DFT results

Compound & Space group & Case & Functional & Result \\
\hline
rhombohedral Nd$_{3}$Tl$_{4}$ & No. 148 & - & PBE & V/N 29.6 Å³/atom \\
cubic Rb$_{2}$MnVCl$_{6}$ & No. 225 & - & PBE & largest site-resolved magnetic moment 4.31 Bohr magnetons; μ_0M_s 0.09 T; ferromagnetic stabilization energy relative to the lowest competing magnetic order -17 meV per magnetic atom \\
BaLaV2O6 & P4/mmm & - & r2SCAN & V/N 12.0 Å³/atom \\
TiMn5Cu3Sn & Cm & - & r²SCAN+rVV10 & calculated density 7.27 g cm⁻³; atomization energy per atom 3.85 eV/atom; total DOS at the Fermi energy 0.338 per eV per atom \\
monoclinic KCuPdSe$_{5}$ & No. 11 & - & DD-r²SCANH with spin-orbit coupling & difference between the lowest direct and fundamental band gaps (E$_{dir}$ − E$_{g}$) in DD-r2SCANH 0.08 eV \\
monoclinic K$_{2}$CuPdCl$_{6}$ & No. 7 & - & r²SCAN+rVV10 & magnetic moment 0.00 μ_B/atom \\
Ni2Ta6C3S6 & P-3m1 & - & a learned potential, which relaxed it where DFT didn't & MLIP-optimized volume 14.46 Å³/atom; E$_{form}$ (relaxed and evaluated with an ML potential) -0.929 eV/atom; energy above the convex hull after relaxation with a machine-learned potential alone 22 meV atom⁻¹ \\
hexagonal YCo$_{3}$Cu$_{2}$ & No. 191 & - & r2SCAN & magnetic moment 0.00 μ_B/atom \\
monoclinic Cs$_{2}$GeI$_{2}$Br$_{4}$ & No. 12 & - & HSEsol & V/N 37.6 Å³/atom \\
orthorhombic Ba$_{2}$LuInSe$_{5}$ & No. 36 & - & r²SCAN+rVV10 & bulk modulus K 41 GPa \\
hexagonal Co$_{2}$TeSe & No. 187 & double counting: fixed, kelvin: 600 & PBEsol+DMFT at 600 K with a fixed double counting, paramagnetic & PM-state E$_{gap}$ (DMFT) 0.0 eV; DMFT mass enhancement 2.5; electronic specific heat coefficient γ per formula unit from dynamical mean-field theory 24.4 mJ/(mol K²); maximum persistent local magnetic moment along one axis in the paramagnetic state (DMFT) 0.7 Bohr magnetons; largest instantaneous local magnetic moment along one axis from DMFT 1.54 Bohr magnetons \\
orthorhombic Cs$_{2}$MnCrS$_{4}$ & No. 44 & - & r2SCAN & largest site-resolved magnetic moment 3.92 Bohr magnetons; μ_0M_s 0.14 T; ferromagnetic stabilization energy relative to the lowest competing magnetic order -82 meV per magnetic atom \\
monoclinic NaV$_{4}$O$_{10}$ & No. 11 & - & r²SCAN+U & largest site-resolved magnetic moment 0.36 Bohr magnetons; μ_0M_s 0.06 T; ferromagnetic stabilization energy relative to the lowest competing magnetic order 2 meV per magnetic atom \\
orthorhombic indium monoantimonide & No. 63 & - & r2SCAN & magnetic moment 0.00 μ_B/atom \\
rhombohedral Eu$_{3}$Cu$_{2}$P$_{2}$N & No. 166 & - & r²SCAN+U & energy of the trivalent state relative to the divalent state 0.19 eV per ion; volume contraction on going from the divalent to the trivalent state 9.8 % \\
hexagonal beryllium polyphosphate & No. 169 & - & HSE06 & calculated lowest direct bandgap 8.26 eV \\
Sm4Fe3TiO12 & P-1 & - & HSE06 & calculated density 7.14 g cm⁻³; formation energy with respect to competing phases 5 meV atom⁻¹ \\
cubic Ti$_{4}$Mn$_{3}$Cu & No. 229 & non-spin-polarized & r2SCAN & calculated band gap 0.00 eV \\
rhombohedral KPd$_{3}$BiS$_{2}$ & No. 166 & - & r2SCAN & calculated band gap 0.00 eV \\
monoclinic SrAg$_{2}$Br$_{4}$ & No. 12 & - & HSEsol & formation energy -1.24 eV/atom \\
B2 thallium monochloride & - & - & an optimally tuned hybrid (PBE-based, with a spin-orbit correction) & calculated direct–fundamental bandgap difference (optimally tuned hybrid functional) 0.34 eV \\
rhombohedral Sn$_{2}$Sb$_{4}$Te$_{2}$Se$_{3}$ & No. 166 & - & PBE & calculated density 6.03 g cm⁻³; formation energy with respect to competing phases 6 meV atom⁻¹; atomization energy per atom 2.95 eV/atom; total DOS at the Fermi energy 0.022 per eV per atom \\
orthorhombic Hf$_{3}$Ni$_{4}$Be$_{2}$Si$_{2}$ & No. 71 & - & r2SCAN & magnetic moment 0.00 μ_B/atom \\
tetragonal VIr$_{3}$ & No. 139 & - & PBE & shear modulus of elasticity 198.6 GPa; Young's modulus E 493 GPa \\